First-principles data

Within transition-state theory on r²SCAN+rVV10 (no better than guessing on published processes), the initial uptake of MoCl5 after the inhibitor 1-octanethiol (100 Pa; a full layer wherever it stays) on bare Mo(110) versus amorphous Si$_{3}$N$_{4}$ with 4.3 NH$_{2}$ and 4.3 NH per nm² (precursor at 10 Pa) (remark: this method missed its lab check on sticking probabilities; first steps on ideal surfaces, not a film's selectivity; one patch of a glass that a learned potential made; the slab has a lower form; this approach missed its lab check on selectivity; uptake on Mo(110) is rough; uptake on Si3N4 may be too high) is found to have a log10 of the uptake rate ratio of Mo(110) to Si$_{3}$N$_{4}$ at 250 °C of -19.2, a log10 of the uptake rate ratio of Mo(110) to Si$_{3}$N$_{4}$ at 400 °C of -15.9 and a log10 of the uptake rate ratio of Mo(110) to Si$_{3}$N$_{4}$ at 550 °C of -13.3.